{"formula": "Mo Σ3(111) GB + C_i (site 1, 2× cell)", "xc": "r2SCAN (VASP, on a learned potential's structure, cutoff ev: 450, mesh ang: 32, semicore: True)", "segregation energy per defect [eV]": -2.39}
{"formula": "Ru (20-21) grain boundary with substitutional S at the tight site", "xc": "PET-MAD (a learned potential)", "segregation energy per defect [eV]": -0.16, "boundary energy [J/m²]": 0.72, "excess volume [Å]": 0.584}
{"formula": "Ru (10-11) grain boundary with substitutional C at the loose site in a 2-fold supercell", "xc": "DFT-r2SCAN", "excess volume [Å]": 0.570, "specific resistance [fΩ m²]": 0.741}
{"formula": "oxygen on a monolayer of Pt on Pt on Au(111) at +2% strain", "xc": "the mean of r2SCAN and BEEF-vdW", "O adsorption energy at 1/4 ML [eV]": -1.65, "upright O vibration at 1/4 ML [cm⁻¹]": 327, "energy of swapping the top two layers under oxygen [eV/atom]": 0.00}
{"formula": "Si hopping along O-Si⁴⁺-O at a Si(001)/SiO2 interface, model A (around 16: Si-O-Si 140° and 162°)", "xc": "HSE06 (VASP, on relaxed structures, arrangements: 3)", "energy change in the hop [eV]": 1.15}
{"formula": "coincidence site lattice boundary in copper (Σ27, (115) boundary plane)", "xc": "DFT-r2SCAN", "boundary energy [J/m²]": 0.81, "excess volume [Å]": 0.174, "specific resistance [fΩ m²]": 0.082}
{"formula": "arsenic dopant replacing silicon at site 4 of atomic plane 3 (coordinated by 4 Si) at the interface between silicon and amorphous Ti0.50Si0.50, sample 26", "xc": "HSE06 (VASP, unrelaxed, k points: 2)", "segregation energy from the bulk [eV]": -0.27, "shift of the electron barrier [eV]": -0.313}
{"formula": "atomic oxygen on the Pt monolayer supported on Rh/Ir(111)", "xc": "the mean of r2SCAN and BEEF-vdW", "O adsorption energy at 1/4 ML [eV]": -0.61, "upright O vibration at 1/4 ML [cm⁻¹]": 455, "energy of swapping the top two layers under oxygen [eV/atom]": -0.23}
{"formula": "S migration along Si²⁺-O-Si⁴⁺ at the Si(110)/SiO2 interface (model A, across site 27, Si-O-Si angle 149°)", "xc": "r2SCAN (CP2K, on a learned potential's structure)", "migration barrier [eV]": 1.39}
{"formula": "chemisorbed O on 1 ML Mo/Tc(0001)", "xc": "HSE06 (our DFT code, free layers: 2, k points: 12, layers: 4)", "O adsorption energy at 1/4 ML [eV]": -4.58, "change in work function at 1/4 ML [eV]": -0.11}
{"formula": "H migration in charge state +1 along the Si⁰–Si²⁺–O path at the Si(001)/SiO2 interface (model A, entry 20, Si–Si bond length 2.36 Å, Si–O–Si bond angle 139°)", "xc": "HSE06 (CP2K, on a learned potential's structure)", "migration barrier [eV]": 0.95}
{"formula": "Cu Σ3(110) twist GB with C_i at site 1", "xc": "r2SCAN (our DFT code, on a learned potential's structure, mesh ang: 32)", "segregation energy per defect [eV]": -0.6, "boundary energy [J/m²]": 0.47}
{"formula": "O adsorbed on an Ir/Os/Ir(111) sandwich structure strained by +2%", "xc": "the mean of r2SCAN and BEEF-vdW", "O adsorption energy at 1/4 ML [eV]": -1.50, "upright O vibration at 1/4 ML [cm⁻¹]": 433, "energy of swapping the top two layers under oxygen [eV/atom]": -0.048}
{"formula": "Σ5(210) grain boundary in Cu with S at interstitial site 3 and substitutional C at the tight site (2-fold supercell)", "xc": "r2SCAN (our DFT code, on a learned potential's structure, mesh ang: 32)", "segregation energy per defect [eV]": -0.49, "boundary energy [J/m²]": 0.46}
{"formula": "oxygen on the (0001) face of osmium after a 30-langmuir dose of O2 at 400 K", "xc": "PET-MAD (a learned potential)", "adsorption energy of the last O atoms [eV]": -2.24, "mean O adsorption energy [eV]": -3.02}
{"formula": "Sb_Si in the film at the a-Y0.33Si0.67/Si interface (sample 4, site 3, neighbors: 3 Y, 3 Si)", "xc": "HSE06 + spin-orbit coupling", "segregation energy from the bulk [eV]": -1.42, "shift of the electron barrier [eV]": 0.210}
{"formula": "(HO)3Si-OCH3 undergoing exchange with COF2", "xc": "CCSD(T) at the basis limit", "barrier [eV]": 0.942}
{"formula": "Sn dopant occupying void site 1, surrounded by 2 Ti and 8 Si atoms, in the film of amorphous-Ti0.33Si0.67-on-Si contact sample 1", "xc": "DFT-r2SCAN", "volume added by the dopant [Å³]": 15.2, "energy left once the dopant is taken out [eV]": 0.00050, "volume change left once the dopant is taken out, in size [Å³]": 0.14}
{"formula": "a Σ3(112) grain boundary in W with H in hole 1 and Si for its roomy atom, in a 3-fold cell", "xc": "HSE06 (our DFT code, on a learned potential's structure, mesh ang: 24)", "segregation energy per defect [eV]": -0.3, "boundary energy [J/m²]": 0.74}
{"formula": "a Σ19(331) grain boundary in Co with N in hole 1", "xc": "LDA (VASP, mesh ang: 32)", "segregation energy per defect [eV]": 0.0100}
{"formula": "substitutional In on Si site 3 (1 Ti and 4 Si neighbors) in layer 2 of the a-Ti0.62Si0.38/Si interface (sample 2)", "xc": "DFT-r2SCAN", "volume added by the dopant [Å³]": 9.38, "energy left once the dopant is taken out [eV]": 5e-05, "volume change left once the dopant is taken out, in size [Å³]": 0.30}
{"formula": "phosphorus dopant replacing silicon at site 1 of atomic plane 4 (coordinated by 4 Si) at the interface between silicon and amorphous Pt0.50Si0.50, sample 3", "xc": "r2SCAN (our DFT code, on VASP's structure, spin orbit: False)", "segregation energy from the bulk [eV]": -0.66, "shift of the electron barrier [eV]": -0.907}
{"formula": "antimony dopant replacing germanium at site 3 of atomic plane 4 (coordinated by 1 Ge and 3 Si) at the interface between Si0.5Ge0.5 and amorphous Ti0.50(Si,Ge)0.50, sample 6", "xc": "HSE06 (VASP, unrelaxed, spin orbit: False)", "segregation energy from the bulk [eV]": -0.49, "shift of the electron barrier [eV]": -0.773}
{"formula": "P hopping along Si⁰-Si²⁺-O at a Si(110)/SiO2 interface, model E (entry 30: Si-Si 2.35 Å, Si-O-Si 138°) at +1.0% strain", "xc": "r2SCAN (VASP, on a learned potential's structure)", "migration barrier [eV]": 0.89}
{"formula": "bismuth migration along the Si⁰–Si³⁺–O pathway in model A of the interface between (001) silicon and SiO2 (entry 1, with Si–Si bond length 2.39 Å and Si–O–Si bond angle 118°) under an applied strain of -0.5%", "xc": "DFT-HSE06", "energy change in the hop [eV]": 0.160, "migration barrier [eV]": 0.61}
{"formula": "form II of the molybdenum Σ = 19 (116) grain boundary with sulfur occupying interstice 1", "xc": "r2SCAN (CP2K, on a learned potential's structure, mesh ang: 28, transmission mesh ang: 130)", "specific resistance [fΩ m²]": 0.956}
{"formula": "oxygen on a monolayer of Zr on Nb on Zr(0001)", "xc": "the mean of r2SCAN and BEEF-vdW", "remark": "may be unconverged", "change in work function at 1/4 ML [eV]": -0.04}
{"formula": "(10-13) GB in Ru (model 2)", "xc": "r2SCAN (CP2K, on a learned potential's structure, mesh ang: 28, transmission mesh ang: 130)", "specific resistance [fΩ m²]": 0.507}
{"formula": "H2(H3C)Si-OH", "xc": "ωB97M-V (PySCF, basis: jul-cc-pV(5+d)Z)", "reaction energy with an F atom [eV]": -1.214}
{"formula": "Ga for Si in plane 3 (site 2, with 4 Si as neighbours) at a contact of amorphous Ti0.50Si0.50 on Si, sample 1", "xc": "HSE06 + spin-orbit coupling", "segregation energy from the bulk [eV]": -0.74, "shift of the electron barrier [eV]": 0.379}
{"formula": "atomic oxygen on the Mo monolayer supported on Pt/Pd(111)", "xc": "the mean of r2SCAN and BEEF-vdW", "O adsorption energy at 1/4 ML [eV]": -4.20, "O adsorption energy from 1/4 to 1/2 ML [eV]": -4.19, "energy of swapping the top two layers under oxygen [eV/atom]": 1.2}
{"formula": "C_Si in the film at the a-Ti0.50Si0.50/Si interface (sample 7, site 11, neighbors: 7 Ti, 2 Si)", "xc": "r2SCAN (VASP, relaxed)", "segregation energy from the bulk [eV]": -0.53, "shift of the electron barrier [eV]": 0.05, "volume added by the dopant [Å³]": -1.08}